r²SCAN+rVV10 gives Rb₂CaCl₄ (I4/mmm, #139) a bulk modulus of 22 GPa. diffusion Monte Carlo on cohesion (with LDA's fixed nodes, against r²SCAN+rVV10) gives antifluorite sodium telluride a DMC correction to E_coh of 0.01 eV per atom. r2SCAN predicts that a (112̄) slab of Ti₅Sb (C2/m, #12) has a WF of 4.06 eV. r2SCAN predicts that a (110) slab of AgGaTeSe (I2₁2₁2₁, #24) has a γ_surf of 0.30 J/m2. r2SCAN predicts that TaW₃ (Immm, #71) has a modulus of rigidity of 131 GPa and an elastic modulus of 341 GPa. r²SCAN+DMFT at 600 K with a fixed double counting, paramagnetic gives TiV₂C₃ (C2/m, #12) a band gap of the paramagnetic state from DMFT of 0.0 eV, a DMFT mass enhancement 1/Z of 1.17, a max. local √⟨m_z²⟩ (DMFT) of 1.71 μ_B and a largest persistent on-site moment along one axis in the paramagnetic DMFT solution of 0.12 μ_B. revTPSS gives Pd₇Zn (Fm3̄m, #225) a formation enthalpy of -0.18 eV per atom. AMSET (on r²SCAN's bands) gives PtSe (P4₂/mmc, #131) an electron mobility μ_n in the solar cell of 98.4 cm²/Vs and a hole mobility in the cell of 93.3 cm²/Vs. r2SCAN predicts that Ta4N5 (I4/m) has a net spin moment of 0.00 Bohr magnetons per atom. r²SCAN+rVV10 gives CuAlSeS (Pmm2, #25) a bulk modulus of 84 GPa. r2SCAN predicts that BiAl(BO₃)₂ (C2, #5) has a formation enthalpy of -2.46 eV per atom. rev-vdW-DF2 predicts that Sn₂Te₅ (C2/m, #12) has a V/N of 34.6 Å³/atom. r2SCAN gives the (20-23) surface of V2GeC (P63/mmc) a γ_surf of 2.10 J/m2. r2SCAN predicts that GaTiN2 (P4/mmm) has a net spin moment of 0.00 Bohr magnetons per atom. the RPA on formation and cohesion (on r²SCAN's orbitals) gives Li₂InAlSe₄ (I4̄, #82) (remark: from fcc In) a RPA formation energy of -1.176 eV per atom. r2SCAN predicts that a (100) slab of Li₂SbSe₃ (P1̄, #2) has a γ_surf of 0.21 J/m2. r2SCAN predicts that a (113) slab of Mn₃Fe₃Ga₂ (P4̄m2, #115) has a WF of 4.44 eV. r2SCAN predicts that a (311) slab of Ni₂Zn₃Si (Fd3̄m, #227) (spin-restricted) has a γ_surf of 1.60 J/m2. r²SCAN+rVV10 gives a (100) slab of B1 lanthanum antimonide a WF of 3.92 eV. r2SCAN predicts that a (101̄3) slab of La₂GdO₃ (P3̄m1, #164) has a γ_surf of 1.01 J/m2. r²SCAN, under hydrostatic pressure gives antiperovskite Rb3AuO (Pm-3m) a B (hydrostatic compression) of 18.4 GPa. r²SCAN+rVV10 predicts that AgMg₂InTe₄ (I4̄2m, #121) has a V/N of 33.4 Å³/atom. r2SCAN gives microcline (KAlSi₃O₈) a net spin moment of 0.00 Bohr magnetons per atom. r²SCAN+U+rVV10 gives cobalt dioxide (C2/m, #12) a modulus of rigidity of 54 GPa and an elastic modulus of 142 GPa.